Computed values

| Formula | Space group | Case | Functional | Average volume per atom [Å³/atom] |
|---|---|---|---|---|
| Ni3S | C2/m | - | MACE-MPA-0 (machine-learned potential) | 12.0 |
| Ba₃Bi₂S₇ | I4/mmm | - | r2SCAN | 29.3 |
| Zr4IrRhCo2 | Amm2 | - | r2SCAN | 17.3 |
| SnSi₄O₉ | C2 | external pressure of 6 GPa | PET-OMAD-S (machine-learned potential) | 10.6 |
| Zr4C2PO | R-3m | - | r2SCAN | 14.2 |
| Ru₆Cd₅P | Immm | - | r2SCAN | 16.0 |
| Zr3CrSe8 | P-3m1 | - | rev-vdW-DF2 | 23.7 |
| Ca2MgTl4Al2 | P-1 | P-1 order with 67% unlike pairs | PET-OMAD-S (machine-learned potential) | 24.6 |
| Sc2Sn2O7 | Fd-3m | - | r2SCAN | 11.8 |
| stannite Cu₂CdSiTe₄ | - | +2.4% (110) biaxial strain | PET-OMat-S (machine-learned potential) | 29.5 |
| Sn₉Si₂C | P3m1 | - | r2SCAN | 29.2 |
| Pb3CdSSe3 | Imm2 | +2% uniaxial strain along [100] | rVV10 | 28.4 |